First-principles data

Formula  Case  Method  Remark  298 K enthalpy referenced to the isolated reactants [kJ mol⁻¹]
precursor complex in the gas-phase ligand metathesis of RuHF<sub>4</sub> with AlH<sub>3</sub> giving RuH<sub>2</sub>F<sub>3</sub> and AlH<sub>2</sub>F  quartet  PBE0-D3(BJ)//ωB97X-D3(BJ) (ωB97X-V for some structures)  not checked against measurements  -163.9